Calculated properties

With Stillinger-Weber (force field), we obtain for rhombohedral Hg₇Se₂Te₅ in R3m, No. 160 a lowest Γ-point phonon frequency excluding acoustic modes (imaginary reported as negative) of 16.44 cm-1.